* gaseous Hf(OMe)3(SMe2), name: (dimethyl sulfide)trimethoxohafnium: ωB97M-V//ωB97X-D3(BJ) (remark: not checked against measurements) adiabatic electron affinity (anion is a weakly bound complex of fragments) 0.27 eV
* gaseous FeO2, name: iron dioxide: r2SCAN-D4//ωB97X-D3(BJ) (remark: a ground state's spin is unsure) adiabatic electron affinity 2.14 eV
* gaseous MgCp(iPr), name: (cyclopentadienyl)(isopropyl)magnesium: ωB97M-V//ωB97X-D3(BJ) (remark: not checked against measurements; the ion is at best metastable) adiabatic electron affinity -0.11 eV, anion VDE 0.33 eV
* gaseous NbCl3(OtBu), name: (tert-butoxo)trichloroniobium: ωB97M-V//ωB97X-D3(BJ) (remark: not checked against measurements) adiabatic electron affinity 1.90 eV
* gaseous TiCl2(Me-amd), name: dichloro(N,N'-dimethylacetamidinato)titanium: ωB97M-V//ωB97X-D3(BJ) (remark: not checked against measurements) adiabatic electron affinity 0.85 eV
* gaseous Ta(SH)3, name: tris(sulfanyl)tantalum: CCSD(T)//ωB97X-D3(BJ) (remark: not checked against measurements; a ground state's spin is unsure; the neutral has a lower form; this method's vertical and adiabatic electronic energies are in an impossible order, so at least one is poor) adiabatic electron affinity (rearranged anion) 3.39 eV
* gaseous Fe(CO)4(NCMe), name: (acetonitrile)tetracarbonyliron: r2SCAN-D4//ωB97X-D3(BJ) (remark: not checked against measurements; the double hybrid and the other functionals disagree; the ion may have a lower form) adiabatic electron affinity (anion is a weakly bound complex of fragments) 1.88 eV
* gaseous Hf(NMe2)3(O2CH), name: tris(dimethylamido)(formato)hafnium: r2SCAN-D4//ωB97X-D3(BJ) (remark: not checked against measurements; the ion is at best metastable) adiabatic electron affinity 0.00 eV, anion VDE 1.55 eV